DFT results

Compound  System  Method  Remark  Stable charge with the Fermi level at the VBM of amorphous InGaZnO4 [e]  Stable charge with the Fermi level at the CBM of amorphous InGaZnO4 [e]
V_O with added S near the a-SiO<sub>2</sub>/a-InGaZnO<sub>4</sub> interface (model 2)  at a depth of 6.6 Å in amorphous InGaZnO<sub>4</sub> from interface 1  TASK  one site in one model; shallow levels aren't counted  2  0.00
near-interfacial O_i defect in an a-Al<sub>2</sub>O<sub>3</sub>/a-InGaZnO<sub>4</sub> stack  in amorphous Al<sub>2</sub>O<sub>3</sub>, 5.0 Å away from interface 2, relaxed coordination 2 × Al + 1 × O in charge state 0 and 3 × Al in charge state -2  HISS  one site in one model; shallow levels aren't counted  0.00  -2